| formula | symmetry | case | method | remark | result | expt. |
|---|---|---|---|---|---|---|
| HgPbO3 | R3c, rhombohedral | - | MACE-MPA-0 (machine-learned potential) | - | bulk modulus K 107 GPa | - |
| ordered Sr1.5Ca1.5Ga2As4 | C2, monoclinic | - | vdW-DF3-opt2 | - | E_form -0.88 eV per atom | - |
| Mg2AuAg | I-4m2, tetragonal | - | r²SCAN | - | room-temperature resistivity 5.7 micro-ohm cm | - |
| MgYPd2 | Fm-3m, cubic | - | r²SCAN | - | E_form -0.81 eV per atom | - |
| NbMoGe2Si2 | Amm2, orthorhombic | - | HSE | without LO-TO splitting | ω_max(Γ) 340 cm^-1 | - |
| ZnSe (zinc selenide) | - | uniaxially strained by -0.5% along [110] | HSE12s | - | calculated band-gap energy 2.61 eV | unstrained ZnSe (F-43m): band gap 2.58 eV (298 K) |
| YbRu2P2 | I4/mmm, tetragonal | - | BEEF-vdW | - | E_form -1.00 eV per atom | - |
| Rb6OTe2 | P-3m1, trigonal | - | PBEsol+D4 | - | E_form -1.00 eV per atom | - |